DFT results

MgZnF4 (space group I41/amd, #141), at a pressure of 7.5 GPa
functional: PBE+D3
remark: doubtful
hole effective mass (harmonic mean over directions): 2.304 m0

Li9P2N (space group R-3m, #166), +3% (10-10) biaxial strain, out-of-plane dimension fixed
functional: optB86b-vdW
hole effective mass (harmonic mean over directions): 0.943 m0

Ba3SrTe4 (space group Pm-3m, #221), +1% [110] uniaxial strain
functional: LDA
hole effective mass (harmonic mean over directions): 0.321 m0
strain energy per atom: 0.487 meV atom⁻¹
axial stress under uniaxial loading (tensile positive): 0.397 GPa

tritantalum pentanitride (Ta3N5) (space group Cmcm, #63)
functional: PBE
hole effective mass (harmonic mean over directions): 0.553 m0

high tridymite (silicon(IV) oxide), -1% (11-20) biaxial strain
functional: PBE+D4
remark: doubtful
hole effective mass (harmonic mean over directions): 1.512 m0

antimony sulphoiodide (SbSI) (space group Pnma, #62), [010], [100] shear strain component = +1.5%
functional: r2SCAN+rVV10
hole effective mass (harmonic mean over directions): 0.534 m0

titanium(IV) oxide (TiO2) (space group Fd-3m, #227), at a pressure of 3 GPa
functional: GFN1-xTB (tight binding)
remark: doubtful
hole effective mass (harmonic mean over directions): 2.177 m0
observed: TiO2 (anatase, I41/amd) at ambient pressure: hole mass 0.8 m_e (298 K)

sodium zinc orthosilicate (Na2ZnSiO4) (space group Pc, #7), +2.4% (001) biaxial strain, out-of-plane dimension fixed
functional: revPBE
remark: doubtful
hole effective mass (harmonic mean over directions): 5.438 m0

Ta3VO10 (space group Pm, #6), at a pressure of 3 GPa
functional: LDA
hole effective mass (harmonic mean over directions): 2.208 m0

Sn3N4 (space group I-43d)
functional: PBEsol
remark: doubtful: the gap is so narrow that the bands may be inverted
hole effective mass (harmonic mean over directions): 0.867 m0

CdSn2ZnO4 (space group Imm2, #44)
functional: r2SCAN+rVV10
hole effective mass (harmonic mean over directions): 0.606 m0

MgZnO2 (space group P4/mmm, #123), +1% [100] uniaxial strain
functional: LDA (VWN)
remark: doubtful
hole effective mass (harmonic mean over directions): 0.732 m0